- a-InGaZnO4 at a low density of 4.75 g/cm³, O atom (bonded to 2 In, 1 Ga and 1 Zn; 3.06 Å from the defect) at an O vacancy holding one H (charge +1; as H on metal; the missing O was bonded to 3 In; nearest metals In at 2.2 Å, In at 2.2 Å, In at 3.0 Å, Zn at 3.2 Å and In at 3.7 Å): DFT (r2SCAN) (remark: not checked against measurements; a learned potential made the glass; without the cell's charged background, about 0.2 eV higher per unit of positive charge; with the core hole its sign may differ) initial-state oxygen 1s core-electron binding energy minus its mean value in the film without defects 0.59 eV, O 1s binding energy shift in the initial-state approximation, relative to the same atom without the defect 0.04 eV